Calculations on LuOBr [P4/nmm] with r2SCAN+rVV10 yield an energy separation ΔE to the next valence band of 0.02 eV. Calculations on SnLi4O4 [Cmcm, No. 63] with r2SCAN yield an energy separation ΔE to the next valence band of 0.00 eV. With r2SCAN+rVV10, we obtain for AgLaBaS3 [Cmcm, No. 63] an energy separation ΔE to the next valence band of 0.00 eV. Calculations on Be2SiO4 [R-3] with r2SCAN yield an energy separation ΔE to the next valence band of 0.01 eV. Calculations on C7H6ClFN2S [P-1] with r2SCAN+rVV10 yield an energy separation ΔE to the next valence band of 0.02 eV. With r2SCAN, we obtain for Ti4Pb2O9F2 [C2/m, No. 12] an energy separation ΔE to the next valence band of 0.22 eV. With r2SCAN+rVV10, we obtain for CaBi2Se4 [R-3m] an energy separation ΔE to the next valence band of 0.69 eV. Calculations on C11H12N2O2 [P-1, No. 2] with r2SCAN+rVV10 yield an energy separation ΔE to the next valence band of 0.00 eV. Calculations on vacancy-ordered double perovskite thallium zirconium chloride with r2SCAN+rVV10 yield an energy separation ΔE to the next valence band of 0.00 eV. With r2SCAN+rVV10, we obtain for UK2O2Br4 [C2/m, No. 12] an energy separation ΔE to the next valence band of 0.05 eV. With r2SCAN+rVV10, we obtain for ordered Cs0.6Na0.4Cl [Immm, No. 71] an energy separation ΔE to the next valence band of 0.03 eV. With r2SCAN+rVV10, we obtain for SnHfCl6 [P-31c, No. 163] an energy separation ΔE to the next valence band of 0.00 eV. With r2SCAN, we obtain for Mo2YSbO9 [C2/c, No. 15] an energy separation ΔE to the next valence band of 0.00 eV. With r2SCAN+rVV10, we obtain for C18H15Br2NO2 [Pc, No. 7] an energy separation ΔE to the next valence band of 0.00 eV. Calculations on HgSiPH [P3m1] with r2SCAN+rVV10 yield an energy separation ΔE to the next valence band of 1.74 eV. With r2SCAN+rVV10, we obtain for Rb2GeAs2Se6 [P-3, No. 147] an energy separation ΔE to the next valence band of 0.07 eV.